Calculated properties

tetragonal MnBaP in P4/nmm, #129, (100) slab, thickness t = 5.7 Å
functional: PBEsol+DMFT
theoretical electronic band gap: 0.0 eV

monoclinic Y₄As₂SbBi in P2/m, #10
functional: HSE06
theoretical electronic band gap: 0.0 eV

tetragonal SnZnCs₂Te₄ in I4̄2m, #121
functional: HSE06
theoretical electronic band gap: 1.7 eV

ZnAlNO in Pca21, (100) surface, 11.0 Å film
functional: HSEsol
theoretical electronic band gap: 3.0 eV

MgTiCuIn, (110) film, about 11 Å thick
functional: HSE06
theoretical electronic band gap: 0.0 eV

rhombohedral BiSbSeTe₂ in R3m, #160, sheet, 1 layer thick
functional: HSE06
theoretical electronic band gap: 1.2 eV

orthorhombic Rh₃Ru₂OsBa₃P₆ in F222, #22
functional: r2SCAN
theoretical electronic band gap: 0.0 eV

Ag2PbBr4 in C2/m, (010) surface, 11.2 Å film
functional: vdW-DF2
theoretical electronic band gap: 1.9 eV